With PET-OMat-S+D3(BJ) (machine-learned potential), we obtain for wurtzite indium phosphide (space group P6<sub>3</sub>mc) an incompressibility of 64 GPa. In experiments on InP (F-43m), the bulk modulus is 72.5 GPa.